DFT results

According to optB86b-vdW, the neutral V_Sn defect (next to 3 Au and 3 Cu) in trigonal AuCuIn2Sn4 (P3m1) (32-atom cell) has an average DOS within approximately ±0.4 eV of the Fermi level of 0.492 states/eV per atom.
According to HSE06, a neutral W vacancy in Ta3W2Mo4 (P-3m1) (36-atom cell) has an average DOS within approximately ±0.4 eV of the Fermi level of 0.519 states/eV per atom.
According to HSE06, cubic YAu5 (F-43m) has an average DOS within approximately ±0.4 eV of the Fermi level of 0.439 states/eV per atom.
According to r2SCAN, Ba substituting for Sr in SrMg4Ge3 (P4/mmm) (1 in 4) has an average DOS within approximately ±0.4 eV of the Fermi level of 0.133 states/eV per atom.